DFT results

RPBE at r2SCAN's lattice predicts that C at a substitutional site complexed with In at a substitutional site (C(Si)–In(Si)) in Si (charge -1, C3v symmetry, local vibrational mode: the highest of 2, 2-fold degenerate) has a harmonic vibrational frequency (64-site supercell, single k-point) of 666 cm⁻¹.

ωB97X-D3(BJ) gives gaseous SnHBr (name: bromohydridotin) a harmonic vibrational frequency of mode 1 of 3 (ascending order) of 258 cm⁻¹, a harmonic vibrational frequency of mode 2 of 3 (ascending order) of 603 cm⁻¹ and a harmonic vibrational frequency of mode 3 of 3 (ascending order) of 1772 cm⁻¹.

PBEsol at r2SCAN's lattice gives interstitial C in β-Si3N4 (P63/m) (charge +4, Cs symmetry, local vibrational mode: the 2nd highest of 2) a harm. freq. of 1379 cm⁻¹.

PBEsol predicts that the band of the Si-O stretch of OH bonded to Si (mixed with the motion of the slab's own bonds; one mode per cell) at the reacting site before the step O-SiH2I* + H2O → O-SiH2(OH)* + HI (earlier: SiH2I2 binds at O-H and loses I as HI) on (101) surface of α-cristobalite SiO₂ with 4.9 Q³ silanols/nm² (in-plane cell area of 1.6 nm²) (remark: such values missed their lab check in r2SCAN+rVV10) has a harm. freq. of 924 cm⁻¹.

rev-vdW-DF2 gives the band of the Ru-O stretch of O bonded to Mo and Ru (the lower in wavenumber of 2 such; one mode per cell) at the reacting site after the step MoO2Cl2 → MoO2Cl* + Cl* on clean (0001) surface of ruthenium (in-plane cell area of 1.0 nm²) (remark: such values missed their lab check in r2SCAN+rVV10; the product may have lower forms) a harm. freq. of 377 cm⁻¹.

PBEsol at r2SCAN's lattice gives C on Al's site in alpha-Al2O3 (R-3c) (charge +3, C1 but nearly C3 symmetry, local vibrational mode: the highest of 3) (remark: its lab check passed, but had no case like this) a harm. freq. of 1387 cm⁻¹.

PBEsol at r2SCAN's lattice gives the vacancy complexed with a H interstitial defect (Va(C)–Hᵢ) in cubic C (Fd3̄m) (charge -1, C3v symmetry, local vibrational mode: the 2nd highest of 2, a bend or wag of H across its bond to C, 2-fold degenerate) a harm. freq. of 1332 cm⁻¹.

r2SCAN+rVV10 gives the band of the Ge-Si stretch of SiH3 bonded to Ge (one mode per cell) at the reacting site before the step SiH3* → SiH* + H2(g) (at two bonded surface atoms (Ge-SiH3 and Ge-H)) on H-terminated Ge(110) (apart from the reaction site) (in-plane cell area of 1.4 nm²) a harm. freq. of 339 cm⁻¹ and a harmonic band position after H → D exchange of 327 cm⁻¹.

ωB97X-D3(BJ) predicts that gaseous WHF2 (name: difluorohydridotungsten) (remark: a ground state's spin is unsure) has a harmonic vibrational frequency of mode 1 of 6 (ascending order) of 156 cm⁻¹, a harmonic vibrational frequency of mode 2 of 6 (ascending order) of 174 cm⁻¹, a harmonic vibrational frequency of mode 3 of 6 (ascending order) of 580 cm⁻¹, a harmonic vibrational frequency of mode 4 of 6 (ascending order) of 686 cm⁻¹, a harmonic vibrational frequency of mode 5 of 6 (ascending order) of 726 cm⁻¹ and a harmonic vibrational frequency of mode 6 of 6 (ascending order) of 2006 cm⁻¹.

r²SCAN gives Si-site B complexed with a H interstitial defect (B(Si)–Hᵢ) in hafnon (HfSiO₄) (charge 0, C1 symmetry, local vibrational mode: the highest of 4, mainly a stretch of O-H) a harm. freq. of 3646 cm⁻¹, a harmonic wavenumber with deuterium substituted for the hydrogen atom of the defect of 2653 cm⁻¹ and a ¹⁸O-labelled mode wavenumber in the harmonic approximation (label replacing one ¹⁶O at 0.97 Å from the H of the defect) of 3634 cm⁻¹.

PBEsol gives the band of the bend of OH bonded to three Zn (the higher in wavenumber of 2 such; one mode per cell) at the reacting site after the step O-H* + MoO2Cl2 → O-MoO2Cl* + HCl on hydroxylated wurtzite ZnO(0001), with 5.6 bridging OH per nm² (1.1 nm² cell) (remark: such values missed their lab check in r2SCAN+rVV10; the slab has an unscreened polarization field; the product may have lower forms) a harm. freq. of 704 cm⁻¹.

HSE06 at r2SCAN's lattice gives a H interstitial defect complexed with an O interstitial defect (Hᵢ–Oᵢ) in zinc-blende SiGe (an ordered alloy, charge +1, C1 symmetry, local vibrational mode: the highest of 5 found about its light atoms, mainly a stretch of O-H) (remark: further local modes may be missing) a harmonic vibrational frequency (64-site supercell, single k-point) of 3494 cm⁻¹.

HSE06 predicts that P on Se's site next to a vacancy of Se in 2H-WSe2 (P63/mmc) (2H polytype, at the measured lattice, charge 0, C3v symmetry, local vibrational mode: the 2nd highest of 2, 2-fold degenerate) has a harm. freq. of 396 cm⁻¹.

PBEsol gives the band of the bend of NH bonded to three Ga (the lower in wavenumber of 2 such; 2 modes per cell) on GaN(101̄0) with 1 ML OH atop surface Ga and 1 ML H atop surface N (one per site) (in-plane cell area of 1.0 nm²) a harmonic vibrational frequency (intensity-weighted average) of 937 cm⁻¹.

PBEsol gives S-site C (C(S)) in 2H-MoS₂ (P6₃/mmc) (2H polytype, at the measured lattice, charge 0, C3v symmetry, local vibrational mode: the 2nd highest of 2) a harm. freq. of 596 cm⁻¹.

ωB97X-D3(BJ) gives gaseous CuF(OH)⁻ (singlet, anion of: fluoro(hydroxo)copper) a harmonic vibrational frequency of mode 1 of 6 (ascending order) of 172 cm⁻¹, a harmonic vibrational frequency of mode 2 of 6 (ascending order) of 176 cm⁻¹, a harmonic vibrational frequency of mode 3 of 6 (ascending order) of 472 cm⁻¹, a harmonic vibrational frequency of mode 4 of 6 (ascending order) of 586 cm⁻¹, a harmonic vibrational frequency of mode 5 of 6 (ascending order) of 696 cm⁻¹ and a harmonic vibrational frequency of mode 6 of 6 (ascending order) of 3867 cm⁻¹.

rev-vdW-DF2 gives the band of the Hf-O stretch of OH bonded to Hf (one mode per cell) at the reacting site before the step O-H* + WF6 → O-WF5* + HF on hydroxylated (1̄11)-oriented monoclinic HfO₂ surface with 2.3 × 10¹⁴ terminal and 2.3 × 10¹⁴ bridging OH per cm² (in-plane cell area of 1.3 nm²) (remark: such values missed their lab check in r2SCAN+rVV10; less sure, as it couples to atoms that were held) a harm. freq. of 517 cm⁻¹.

r²SCAN predicts that Zn-site Na complexed with a H interstitial defect (Na(Zn)–Hᵢ) in zinc-blende ZnS (F4̄3m) (charge 0, C3v symmetry, local vibrational mode: the 2nd highest of 8, a bend or wag of H across its bond to S, 2-fold degenerate) has a harm. freq. of 519 cm⁻¹ and a harmonic vibrational frequency (64-site supercell, single k-point) of 503 cm⁻¹.

r²SCAN gives O-site C complexed with In-site Zn (C(O)–Zn(In)) in bixbyite In₂O₃ (charge +3, C1 symmetry, local vibrational mode: the highest of 3, mainly a stretch of O-C) (remark: its lab check passed, but had no case like this) a harm. freq. of 1347 cm⁻¹, a harmonic vibrational wavenumber after ¹²C → ¹³C isotopic substitution of the defect's C of 1312 cm⁻¹ and a ¹⁸O-labelled mode wavenumber in the harmonic approximation (label replacing one ¹⁶O at 1.28 Å from the C of the defect) of 1330 cm⁻¹.

r²SCAN predicts that Hf-site Si complexed with a native O interstitial (Si(Hf)–Oᵢ) in monoclinic HfZrO₄ (Pc) (polar orthorhombic phase, Hf and Zr in alternate (001) planes, charge 0, C1 symmetry, local vibrational mode: the only one, mainly a stretch of O-O) (remark: its lab check passed, but had no case like this; the structure may be metastable in r2SCAN) has a harm. freq. of 1015 cm⁻¹, an ω_harm (¹⁶O→¹⁸O at defect O) of 985 cm⁻¹ and a harmonic vibrational frequency with one ¹⁶O atom 1.43 Å from the defect's O replaced by ¹⁸O of 990 cm⁻¹.

r2SCAN+rVV10 gives the band of the rock of OH2 bonded to Zr (mixed with the wag of OH2 bonded to Zr; bend of OH bonded to two Zr; one mode per cell) on hydroxylated m-ZrO₂(1̄11) (per nm²: 2.3 terminal OH, 2.3 μ-OH, 2.3 H₂O) (in-plane cell area of 1.3 nm²) (remark: such values missed their lab check in r2SCAN+rVV10) a harm. freq. of 705 cm⁻¹ and a harmonic band position after H → D exchange of 523 cm⁻¹.

r²SCAN gives Si-site Sc complexed with a native C interstitial (Sc(Si)–Cᵢ) in 4H-SiC (P6₃mc) (4H polytype, charge -2, Cs symmetry, local vibrational mode: the 3rd highest of 3, in a phonon gap) (remark: its lab check passed, but had no case like this) a harm. freq. of 660 cm⁻¹ and a harmonic vibrational wavenumber after ¹²C → ¹³C isotopic substitution of the defect's C of 656 cm⁻¹.

ωB97X-D3(BJ) predicts that gaseous NH2Cl⁻ (doublet, in loosely held pieces, anion of: chloroamine) has a harmonic vibrational frequency of mode 1 of 6 (ascending order) of 164 cm⁻¹, a harmonic vibrational frequency of mode 2 of 6 (ascending order) of 263 cm⁻¹, a harmonic vibrational frequency of mode 3 of 6 (ascending order) of 468 cm⁻¹, a harmonic vibrational frequency of mode 4 of 6 (ascending order) of 1577 cm⁻¹, a harmonic vibrational frequency of mode 5 of 6 (ascending order) of 3248 cm⁻¹ and a harmonic vibrational frequency of mode 6 of 6 (ascending order) of 3438 cm⁻¹.

r2SCAN+rVV10 predicts that the band of the bend of OH bonded to three Mg and Mo (the lower in wavenumber of 2 such; one mode per cell) at the reacting site after the step O-H* + MoO2Cl2 → O-MoO2Cl* + HCl on hydroxylated MgO(111), with 13.1 bridging OH per nm² (in-plane cell area of 0.9 nm²) (remark: such values missed their lab check in r2SCAN+rVV10; the product may have lower forms) has a harm. freq. of 816 cm⁻¹ and a harmonic band position after H → D exchange of 594 cm⁻¹.